Calculated properties

TiNbWAl [P4mm], at 5 GPa by HISS+SOC → mean density of states in a window of roughly ±0.2 eV centred on E<sub>F</sub> 0.286 states/eV per atom, ⟨v<sub>F</sub>⟩ 3.987 10⁵ m/s
V2Fe [P-3m1] by GGA-PBEsol → mean density of states in a window of roughly ±0.2 eV centred on E<sub>F</sub> 0.594 states/eV per atom, G<sub>Hill</sub> 104.3 GPa, Young's modulus E in the Hill approximation 273.7 GPa, C<sub>11</sub> 373.1 GPa, C<sub>12</sub> 164.5 GPa, C<sub>13</sub> 190.3 GPa
blue gold (AuIn<sub>2</sub>) by GGA-PBEsol → mean density of states in a window of roughly ±0.2 eV centred on E<sub>F</sub> 0.343 states/eV per atom, ⟨v<sub>F</sub>⟩ 11.60 10⁵ m/s
Zr<sub>5</sub>Mo [C2/m] by r²SCAN → mean density of states in a window of roughly ±0.2 eV centred on E<sub>F</sub> 1.221 states/eV per atom
ZrPtIn5 [P4/mmm] by WC → mean density of states in a window of roughly ±0.2 eV centred on E<sub>F</sub> 0.464 states/eV per atom
CaLaIn<sub>4</sub> [Imm2], -1% uniaxial strain along [100] by r2SCAN+D3(BJ)-ATM → mean density of states in a window of roughly ±0.2 eV centred on E<sub>F</sub> 0.497 states/eV per atom, strain energy per atom 0.646 meV atom⁻¹, uniaxial stress (tension positive) -0.771 GPa
Cu<sub>4</sub>Si [I4/m], +2.25% uniaxial strain along [001] by GGA-PBEsol → mean density of states in a window of roughly ±0.2 eV centred on E<sub>F</sub> 0.267 states/eV per atom, strain energy per atom 2.056 meV atom⁻¹, uniaxial stress (tension positive) 2.719 GPa
AlB2-type HfB2 [P6/mmm], +1.5% biaxial strain in the (10-10) plane by GGA-PBEsol → mean density of states in a window of roughly ±0.2 eV centred on E<sub>F</sub> 0.095 states/eV per atom, strain energy per atom 8.472 meV atom⁻¹, direction-averaged in-plane stress σ<sub>ip</sub> (positive for tension) 9.192 GPa
ScZnGaSi [Pmmm], on the lattice of ScZnGaAl by WC+SOC → mean density of states in a window of roughly ±0.2 eV centred on E<sub>F</sub> 0.444 states/eV per atom
CaMgIn [P4/nmm], at 1 GPa by LDA (VWN) → mean density of states in a window of roughly ±0.2 eV centred on E<sub>F</sub> 0.460 states/eV per atom
LaRuRh<sub>2</sub>B [P4/mmm], on the lattice of ScRuRh2B by GGA-PBEsol → mean density of states in a window of roughly ±0.2 eV centred on E<sub>F</sub> 0.626 states/eV per atom, Drude plasma energy ħω_p averaged over directions 5.169 eV, intraband plasma energy for polarisation parallel to the basal plane 4.909 eV, Drude plasma energy ħω_p along the c axis 5.654 eV, direction-averaged ρλ 9.851 10⁻¹⁶ Ω m², bulk resistivity × MFP, basal plane 10.98 10⁻¹⁶ Ω m²
Hf<sub>4</sub>GaSi [I422] by WC → mean density of states in a window of roughly ±0.2 eV centred on E<sub>F</sub> 0.727 states/eV per atom
TiNb<sub>3</sub> [Immm] by HSE → mean density of states in a window of roughly ±0.2 eV centred on E<sub>F</sub> 1.117 states/eV per atom, ⟨v<sub>F</sub>⟩ 4.233 10⁵ m/s
TiRhCuGa [F-43m], -1.2% biaxial strain in the (111) plane by GGA-PBEsol → mean density of states in a window of roughly ±0.2 eV centred on E<sub>F</sub> 0.799 states/eV per atom, ⟨v<sub>F</sub>⟩ 2.796 10⁵ m/s, strain energy per atom 3.855 meV atom⁻¹, direction-averaged in-plane stress σ<sub>ip</sub> (positive for tension) -3.746 GPa
CuNb<sub>2</sub>S<sub>5</sub>O [P1], +4.5% uniaxial strain along [010] by r2SCAN-L → mean density of states in a window of roughly ±0.2 eV centred on E<sub>F</sub> 0.322 states/eV per atom
Au [Fm-3m] by WC → mean density of states in a window of roughly ±0.2 eV centred on E<sub>F</sub> 0.277 states/eV per atom, ⟨v<sub>F</sub>⟩ 13.74 10⁵ m/s, Drude plasma energy ħω_p averaged over directions 9.025 eV, direction-averaged ρλ 8.416 10⁻¹⁶ Ω m² [expt.: plasma energy = 9 eV]
TiCr<sub>2</sub>SiC<sub>4</sub> [P3m1] by DFT-LDA → mean density of states in a window of roughly ±0.2 eV centred on E<sub>F</sub> 0.382 states/eV per atom
Ta3W2Nb [Cmm2] by optB88-vdW → mean density of states in a window of roughly ±0.2 eV centred on E<sub>F</sub> 0.972 states/eV per atom
La2NiSn [R3m] by vdW-DF → mean density of states in a window of roughly ±0.2 eV centred on E<sub>F</sub> 0.866 states/eV per atom, ⟨v<sub>F</sub>⟩ 2.514 10⁵ m/s
ZrTiSi [Fmmm] by SOGGA → mean density of states in a window of roughly ±0.2 eV centred on E<sub>F</sub> 0.682 states/eV per atom
CoPtW<sub>2</sub>P<sub>4</sub> [P-3m1], on the lattice of CoNiW2P4 by rev-vdW-DF2 → mean density of states in a window of roughly ±0.2 eV centred on E<sub>F</sub> 0.294 states/eV per atom
InGeTe<sub>2</sub> [R-3m], +1% uniaxial strain along [1-100] by optB88-vdW → mean density of states in a window of roughly ±0.2 eV centred on E<sub>F</sub> 0.466 states/eV per atom, ⟨v<sub>F</sub>⟩ 6.802 10⁵ m/s, strain energy per atom 0.367 meV atom⁻¹, uniaxial stress (tension positive) 0.401 GPa
MgPt5 [Cmmm], -0.75% uniaxial strain along [100] by mBEEF → mean density of states in a window of roughly ±0.2 eV centred on E<sub>F</sub> 0.756 states/eV per atom
B2 PdCu by vdW-DF-cx → mean density of states in a window of roughly ±0.2 eV centred on E<sub>F</sub> 0.912 states/eV per atom, ⟨v<sub>F</sub>⟩ 3.231 10⁵ m/s
Ba2NbS2Se2 [I4/mmm] by rMS-RPBEl → mean density of states in a window of roughly ±0.2 eV centred on E<sub>F</sub> 0.551 states/eV per atom
Mg<sub>6</sub>Au<sub>2</sub>Pd [P-3m1] by rMS-RPBEl → mean density of states in a window of roughly ±0.2 eV centred on E<sub>F</sub> 0.302 states/eV per atom
Ir<sub>2</sub>Ni<sub>2</sub>GeSi [P4mm] by LAK → mean density of states in a window of roughly ±0.2 eV centred on E<sub>F</sub> 0.917 states/eV per atom
Hf<sub>2</sub>Ni<sub>2</sub>Sn [Cmmm] by HSE → mean density of states in a window of roughly ±0.2 eV centred on E<sub>F</sub> 0.430 states/eV per atom
InGaAl2N3As [Pm] by HSE → mean density of states in a window of roughly ±0.2 eV centred on E<sub>F</sub> 0.057 states/eV per atom
Y<sub>2</sub>Ir<sub>2</sub>Cu [Immm], -4.5% uniaxial strain along [010], other dimensions held by r2SCAN+SOC → mean density of states in a window of roughly ±0.2 eV centred on E<sub>F</sub> 0.674 states/eV per atom, strain energy per atom 29.28 meV atom⁻¹, uniaxial stress (tension positive) -11.32 GPa
LaRh<sub>2</sub>Si<sub>2</sub>P [I4/mmm] by r²SCAN → mean density of states in a window of roughly ±0.2 eV centred on E<sub>F</sub> 0.429 states/eV per atom
TiS [P6<sub>3</sub>/mmc] by GGA-PBEsol → mean density of states in a window of roughly ±0.2 eV centred on E<sub>F</sub> 0.571 states/eV per atom, ⟨v<sub>F</sub>⟩ 2.772 10⁵ m/s, Drude plasma energy ħω_p averaged over directions 3.367 eV, intraband plasma energy for polarisation parallel to the basal plane 3.328 eV, Drude plasma energy ħω_p along the c axis 3.442 eV, direction-averaged ρλ 14.80 10⁻¹⁶ Ω m²